Computed values

| Compound | Space group | System | Method | Remark | Surface formation energy [J/m²] | experiment |
|---|---|---|---|---|---|---|
| tetragonal Os₂TiAl | #123 | (2 1 2) slab | DFT-r2SCAN | - | 3.05 | - |
| tetragonal Co₃P | #129 | (1 0 1) slab | DFT-PBEsol | - | 2.51 | - |
| Pb2GeTa4O13 | P21 | (101) surface | DFT-r2SCAN | - | 0.87 | - |
| hexagonal Bi₂S₃ | #186 | (0001) slab | r²SCAN+rVV10 | - | 0.14 | - |
| trigonal CaNd₃Sc₄Te₈ | #164 | (20-21) slab | DFT-r2SCAN | - | 0.77 | - |
| monoclinic CrTaO₄ | #13 | (1 1 -1) slab | DFT-r2SCAN | - | 1.29 | - |
| BeSiS3 | C2221 | (010) surface | r²SCAN+rVV10 | - | 0.47 | - |
| rhombohedral ZnSi₂S | #160 | (01-12) slab | r²SCAN+rVV10 | may be polar | 1.23 | - |
| triclinic Pb₄La₂O₇ | #2 | (0 0 1) slab | DFT-r2SCAN | - | 0.07 | - |
| Ca2ScTaO6 | P-1 | (011) surface | DFT-r2SCAN | - | 1.43 | - |
| monoclinic Y₈Pt₈O₂₇ | #5 | (1 1 0) slab | DFT-r2SCAN | may be polar | 1.81 | - |
| orthorhombic LuWB₄ | #55 | (1 1 0) slab | DFT-r2SCAN | - | 2.82 | - |
| trigonal BeGaAsTe | #156 | (11-21) slab | r²SCAN+rVV10 | - | 0.77 | - |
| Li2Ti3Pd2CuIn3 | I-4m2 | (116) surface | DFT-r2SCAN | - | 1.63 | - |
| rhombohedral Zr | #166 | (01-15) slab | r²SCAN+D4 | - | 1.71 | Zr (α (hcp), P63/mmc): mean surface energy 1.9 J/m² |
| PbSbPS | R3m | (0001) surface | DFT-r2SCAN | - | 0.32 | - |
| monoclinic KTlGa₂Te₃ | #10 | (0 0 1) slab | r²SCAN+rVV10 | - | 0.32 | - |
| cubic Hf₂SiN₄ | #227 | (3 1 1) slab | DFT-r2SCAN | - | 1.51 | - |
| cubic NiAlSi | #216 | (1 0 0) slab, spin-paired calculation | DFT-r2SCAN | - | 2.13 | - |
| TaV3O10 | P4/n | (001) surface | r²SCAN+rVV10 | - | 0.42 | - |
| cubic ZrH₂ | - | (1 1 1) slab | DFT-r2SCAN | - | 1.34 | - |
| low-temperature monoclinic BaBiO₃ | #14 | (0 1 0) slab | DFT-r2SCAN | - | 0.71 | - |
| orthorhombic Hf₃RhO | #63 | (0 0 1) slab | DFT-PBEsol | - | 1.92 | - |
| monoclinic Zn₂HfTiN₄ | #9 | (0 1 0) slab | DFT-PBEsol | - | 1.47 | - |